DFT results

According to r2SCAN molecular dynamics, the recoil ejection of HfCl from the surface of reconstructed clean m-HfO₂(001) surface, subsequently with O exchanged for 2 Cl (2.8 per nm²) (E_kick = 25.31 eV away from the surface along its normal, on HfCl as a whole incl. bridging ligands, single run, 5 Hf-O, 1 Hf-Cl and 1 Cl-Hf anchoring bonds, Hf 3.62 Å below the topmost atom, 1.06 nm² cell, 0 K, fragment tracked as kicked atoms with attached ligands, dissociated ones removed) has a rise of the departing fragment at 10.66 fs of 0.50 Å, a rise of the departing fragment at 22.89 fs of 1.04 Å, a rise of the departing fragment at 36.2 fs of 1.57 Å, a rise of the departing fragment at 48.23 fs of 2.01 Å, a rise of the departing fragment at 63.84 fs of 2.53 Å and a rise of the departing fragment at 80.13 fs of 3.01 Å.
According to r2SCAN molecular dynamics, the recoil ejection of N from the surface of Si₃N₄(0001) (β phase, NH₂ coverage: 6.0 nm⁻², NH coverage: 6.0 nm⁻²) (kick along the outward normal to the N atom, which has 3 N-Si bonds to the surface and lies 2.10 Å below the highest atom, 1.50 nm² cell at 0 K, one trajectory after a recoil of 13.11 eV, the departing fragment being the kicked atoms with any ligands that hung on them, less any that have broken away) has a rise of the departing fragment at 4.08 fs of 0.54 Å, a rise of the departing fragment at 8.67 fs of 1.07 Å, a rise of the departing fragment at 13.68 fs of 1.50 Å, a rise of the departing fragment at 23.83 fs of 2.02 Å, a rise of the departing fragment at 38.83 fs of 2.51 Å and a rise of the departing fragment at 67.33 fs of 3.01 Å.
At the r2SCAN molecular dynamics level, the recoil ejection of Br from the surface of pristine Al(110) after an uptake of 2.2 Br atoms nm⁻² (kick along the outward normal to the Br atom, which has 1 Br-Al bond to the surface and is outermost, 0.90 nm² cell at 0 K, one trajectory after a recoil of 3.346 eV, the departing fragment being the kicked atoms with any ligands that hung on them, less any that have broken away) shows a rise of the departing fragment at 21.57 fs of 0.58 Å, a rise of the departing fragment at 40.65 fs of 1.01 Å, a rise of the departing fragment at 71.81 fs of 1.53 Å, a rise of the departing fragment at 124.84 fs of 2.03 Å, a rise of the departing fragment at 156 fs of 2.52 Å and a rise of the departing fragment at 239.95 fs of 3.02 Å.
According to r2SCAN molecular dynamics, the recoil ejection of CuN from the surface of pristine Cu(111) after an uptake of 4.6 N atoms nm⁻² (CuN kicked as a unit along the outward surface normal, shared ligands included, 8 Cu-Cu, 1 Cu-N and 3 N-Cu surface bonds, Cu 0.27 Å below the topmost atom, 0.66 nm² supercell, T = 0 K, one 8.228 eV recoil trajectory, fragment taken as the kicked atoms with whatever ligands clung to them, less any lost) has a rise of the departing fragment at 12.98 fs of 0.57 Å, a rise of the departing fragment at 25.29 fs of 1.06 Å, a rise of the departing fragment at 40.85 fs of 1.56 Å, a rise of the departing fragment at 61.94 fs of 2.05 Å, a rise of the departing fragment at 87.2 fs of 2.55 Å and a rise of the departing fragment at 118.08 fs of 3.03 Å.